Formula  Case  Functional  new Al-Cl bond length in the product [Å]  new N-H bond length in the product [Å]
AlN(101̄0) with all top-layer Al and N atoms singly terminated by NH₂ and H, respectively  etch step *Al + *NH + HCl(g) + H2O(g) → *Al-Cl + *NH-H + H2O(g) (HCl splitting its H-Cl bond over Al and NH, with H2O as the proton's relay), 0.93 nm² cell  r²SCAN+rVV10  2.31  1.02